Task: estimate the r2SCAN+SOC result for a BaMgH4(110) slab (Cmcm) (7.9 Å thick film).
Answer: valence band maximum below the vacuum level 3.6 eV

Q: What does HSE06 hybrid DFT give for a neutral Sr vacancy (site 3 of 3) in Sr7Au3 (P63mc) (40-atom cell, Sr-rich) (remark: doubtful: it includes the strain energy of another functional's geometry)?
A: The E_f is 1.0 eV.

Q: What does r2SCAN meta-GGA give for a Zr2MoAu(110) slab (P4/mmm) (4.8 Å thick film)?
A: The electron work function is 3.9 eV.

Q: What does r2SCAN meta-GGA give for SnGe10Si (P3m1)?
A: The lattice parameter a is 4.053 Å and the cell length c is 19.88 Å.

Task: estimate the HSE12 result for a Cs2BaI4(010) slab (C2/m) (10.1 Å thick film).
Answer: valence band maximum below the vacuum level 6.4 eV

Q: What does HSE06 hybrid DFT give for a Pt3SSe3Te2(010) slab (Cm) (3.9 Å thick film)?
A: The calculated electronic band gap is 1.1 eV.

Q: What does DFT-LDA give for a tin-for-gallium substitution (site 3 of 7) in InGa7Te3Se5 (P3m1) (sublattice concentration 1/21) (remark: doubtful)?
A: The total spin magnetic moment of the cell is 0.000 μ_B and the largest atomic spin magnetic moment is 0.000 μ_B.

Q: What does rVV10 give for a neutral hydrogen interstitial in AsOF (P2_1) (relative to the pure elements, supercell of 36 atoms)?
A: The E_f is 1.0 eV.